First-principles data

Formula & Space group & Case & Method & Result \\
\hline
tetragonal LiAsO$_{2}$ & P4mm & constrained to the LiSbO$_{2}$ lattice & rev-vdW-DF2 & mean distance to the nearest neighbour 1.970 Å; mean distance from the As site to its 4 nearest neighbours 2.021 Å \\
In4TeSeS2 & No. 156 & (0001)-plane biaxial strain: +3%, cell clamped out of plane & PBE+D3(BJ) & mean distance to the nearest neighbour 2.681 Å; shortest distance from In to its first shell of neighbours 2.603 Å; longest distance from In to its first shell of neighbours 2.830 Å \\